{"formula": "Zr4Al3", "sg": "P6/mmm", "case": "Zr lattice sites left vacant at random, 11% of Zr sites or 6.2 defects per 100 total sites, initial magnetic moments parallel", "xc": "LDA on PBEsol geometries", "remark": "many defects may have changed form on relaxing; relaxed without spin", "mean absolute local magnetic moment [Bohr magnetons]": 0.00, "maximum absolute atomic magnetic moment [Bohr magnetons]": 0.00}
{"formula": "Co50Ta50 in the amorphous state", "case": "melt-quenched, aligned starting moments", "xc": "r²SCAN on PBEsol geometries", "remark": "some moments ended antiparallel, which may not be the lowest order; this functional tends to overestimate metals' moments; a learned potential made the glass", "mean local moment magnitude [Bohr magnetons]": 0.26, "largest local magnetic moment magnitude [Bohr magnetons]": 1.58}